Calculations on hexagonal W₆ZnSiSe₆ (P6̄) (+2.25% [0001] uniaxial strain) with PET-MAD-S 1.6 (machine-learned potential) yield a strain energy of 6.574 meV/atom and a uniaxial stress σ (positive in tension) of 4.902 GPa.
Calculations on tetragonal Pb₂SbF (P4/mmm) (using the Ba₂SbF cell parameters) with GGA-PBEsol yield an average distance from each atom to its closest neighbor of 2.925 angstrom and an avg. NN distance at the Pb site (2 neighbors) of 2.719 angstrom.